{"compound": "Zr3C", "space_group": "R-3m, rhombohedral", "method": "PBEsol", "V/N [Å³ per atom]": 18.2}
{"compound": "Ag2CoSc3", "space_group": "Cmmm, orthorhombic", "system": "neutral Sc vacancy defect (VSc) (14-fold site), 36-atom cell", "method": "r²SCAN+rVV10", "DOS near EF (about ±0.4 eV) [states/eV per atom]": 0.694}